* tetragonal WMnRh$_2$ in #139: r²SCAN W-site V$_{zz}$ 0.76 ×10²¹ V/m², W quadrupolar asymmetry parameter η$_Q$ 0.00, Mn-site V$_{zz}$ 2.05 ×10²¹ V/m², Mn quadrupolar asymmetry parameter η$_Q$ 0.00, abs(C$_Q$) for Mn 16.4 MHz, highest Mn NQR frequency 4.91 MHz
* orthorhombic CsAgS in #63: r²SCAN+rVV10 Cs-site V$_{zz}$ -8.69 ×10²¹ V/m², Cs quadrupolar asymmetry parameter η$_Q$ 0.25, abs(C$_Q$) for Cs 0.720 MHz, highest Cs NQR frequency 0.153 MHz, Ag-site V$_{zz}$ -23.7 ×10²¹ V/m², Ag quadrupolar asymmetry parameter η$_Q$ 0.03